PBEsol run on monoclinic Y₃RhNi in P2₁/m finished: elastic-constant Debye temperature TD = 214.2 K
HSE06 run on ScAlN2 in P4mm, neutral Al vacancy (site 1 of 3), 48-atom cell (remark: doubtful: the moment doesn't fit the electron count, so bands are partly filled on this k-mesh) finished: calculated widest DOS gap near the Fermi level EF = 0.999 eV, calculated E_gap (HOMO-LUMO) = 0.000 eV, net spin magnetic moment per cell = 0.750 μ_B, maximum site-projected spin moment = 0.164 μ_B